First-principles data

Compound	Space group	Functional	Result
In2PSb	R3m	GGA-PBEsol	c33 98.64 GPa; c44 21.20 GPa; Voigt-Reuss-Hill Poisson ratio ν_VRH 0.300; calculated Vickers hardness (empirical relation) 3.584 GPa; longitudinal acoustic velocity (polycrystalline average) 3.953 km s⁻¹; transverse sound velocity v_t of the polycrystalline aggregate 2.112 km s⁻¹
Zn2CaAs2	P-3m1, trigonal	GGA-PBEsol	c33 111.2 GPa; c44 22.46 GPa; Voigt-Reuss-Hill Poisson ratio ν_VRH 0.273; longitudinal acoustic velocity (polycrystalline average) 4.590 km s⁻¹; transverse sound velocity v_t of the polycrystalline aggregate 2.563 km s⁻¹; Debye temperature from elastic wave velocities 311.1 K
BaMgRh2N2	P4/mmm	HSE12s	c33 651.9 GPa; c44 8.80 GPa; Voigt-Reuss-Hill Poisson ratio ν_VRH 0.332
Al6Pt4RhCo	I4/mmm, tetragonal	GGA-PBEsol	c33 196.5 GPa; c44 89.39 GPa; Voigt-Reuss-Hill Poisson ratio ν_VRH 0.352; longitudinal acoustic velocity (polycrystalline average) 4.844 km s⁻¹; transverse sound velocity v_t of the polycrystalline aggregate 2.316 km s⁻¹; Debye temperature from elastic wave velocities 324.0 K
PbBaSO6	P312, trigonal	HISS+SOC	c33 130.4 GPa; c44 36.26 GPa; Voigt-Reuss-Hill Poisson ratio ν_VRH 0.328; longitudinal acoustic velocity (polycrystalline average) 5.244 km s⁻¹; transverse sound velocity v_t of the polycrystalline aggregate 2.655 km s⁻¹; Debye temperature from elastic wave velocities 365.8 K
Ga2CuPd2Y	P-3m1, trigonal	GGA-PBEsol	c33 126.6 GPa; c44 17.95 GPa; polarization-averaged intraband plasma energy 5.979 eV; basal-plane Drude plasma energy ħω_p 6.307 eV; c-axis Drude plasma frequency 5.261 eV; direction-averaged ρλ 10.19 10⁻¹⁶ Ω m²
Pd2YBaP2	P-3m1, trigonal	GGA-PBEsol	c33 132.4 GPa; c44 37.39 GPa; polarization-averaged intraband plasma energy 3.663 eV; basal-plane Drude plasma energy ħω_p 4.465 eV; c-axis Drude plasma frequency 0.617 eV; direction-averaged ρλ 25.57 10⁻¹⁶ Ω m²
W3Mo3Pt2	P-4m2	GGA-PBEsol	c33 403.2 GPa; c44 190.4 GPa; Voigt-Reuss-Hill Poisson ratio ν_VRH 0.313; longitudinal acoustic velocity (polycrystalline average) 5.347 km s⁻¹; transverse sound velocity v_t of the polycrystalline aggregate 2.791 km s⁻¹; Debye temperature from elastic wave velocities 374.9 K
Ga7AlN5As3	P3m1	r²SCAN	c33 261.6 GPa; c44 57.28 GPa; Voigt-Reuss-Hill Poisson ratio ν_VRH 0.287; calculated Vickers hardness (empirical relation) 9.103 GPa; longitudinal acoustic velocity (polycrystalline average) 6.005 km s⁻¹; transverse sound velocity v_t of the polycrystalline aggregate 3.284 km s⁻¹
In3Co2Hf3	P-62m, hexagonal	GGA-PBEsol	c33 187.8 GPa; c44 81.27 GPa; Voigt-Reuss-Hill Poisson ratio ν_VRH 0.287; longitudinal acoustic velocity (polycrystalline average) 4.408 km s⁻¹; transverse sound velocity v_t of the polycrystalline aggregate 2.408 km s⁻¹; Debye temperature from elastic wave velocities 305.3 K
Al2YS3	P-3m1, trigonal	r²SCAN	c33 144.6 GPa; c44 62.29 GPa; Voigt-Reuss-Hill Poisson ratio ν_VRH 0.218; longitudinal acoustic velocity (polycrystalline average) 6.615 km s⁻¹; transverse sound velocity v_t of the polycrystalline aggregate 3.971 km s⁻¹; Debye temperature from elastic wave velocities 500.3 K
Cu2PdZn4	I4/mmm	HSE	c33 118.3 GPa; c44 61.80 GPa; Voigt-Reuss-Hill Poisson ratio ν_VRH 0.324; longitudinal acoustic velocity (polycrystalline average) 4.455 km s⁻¹; transverse sound velocity v_t of the polycrystalline aggregate 2.276 km s⁻¹; Debye temperature from elastic wave velocities 307.9 K
AuBa2O2F	R-3m, rhombohedral	r²SCAN	c33 39.07 GPa; c44 12.11 GPa; Voigt-Reuss-Hill Poisson ratio ν_VRH 0.388; longitudinal acoustic velocity (polycrystalline average) 3.082 km s⁻¹; transverse sound velocity v_t of the polycrystalline aggregate 1.321 km s⁻¹; Debye temperature from elastic wave velocities 158.0 K
ordered Si0.5Ge0.125Sn0.375	R3m, rhombohedral	GGA-PBEsol	c33 119.9 GPa; c44 28.48 GPa; Voigt-Reuss-Hill Poisson ratio ν_VRH 0.296; calculated Vickers hardness (empirical relation) 4.209 GPa; longitudinal acoustic velocity (polycrystalline average) 4.657 km s⁻¹; transverse sound velocity v_t of the polycrystalline aggregate 2.505 km s⁻¹
AlPdO2	R-3m, rhombohedral	BEEF-vdW	c33 551.2 GPa; c44 50.52 GPa; Voigt-Reuss-Hill Poisson ratio ν_VRH 0.278; longitudinal acoustic velocity (polycrystalline average) 6.880 km s⁻¹; transverse sound velocity v_t of the polycrystalline aggregate 3.817 km s⁻¹; Debye temperature from elastic wave velocities 572.0 K
ordered LaRuGe0.5Si0.5	P4mm, tetragonal	HSE	c33 67.61 GPa; c44 26.01 GPa; Voigt-Reuss-Hill Poisson ratio ν_VRH 0.240; longitudinal acoustic velocity (polycrystalline average) 4.189 km s⁻¹; transverse sound velocity v_t of the polycrystalline aggregate 2.449 km s⁻¹; Debye temperature from elastic wave velocities 289.3 K